{"compound": "tetragonal Pd5TlTe", "space_group": "No. 123", "method": "r²SCAN", "electronic density of states N(EF) with SO coupling [per eV per atom]": 0.41}
{"compound": "KNiNp2S4", "space_group": "Cmcm", "method": "r²SCAN", "electronic density of states N(EF) with SO coupling [per eV per atom]": 0.41}
{"compound": "rhombohedral CaNi2Sn", "space_group": "No. 166", "method": "r²SCAN", "electronic density of states N(EF) with SO coupling [per eV per atom]": 0.56}
{"compound": "Ni2CoTe4", "space_group": "Imma", "method": "r²SCAN", "electronic density of states N(EF) with SO coupling [per eV per atom]": 0.40}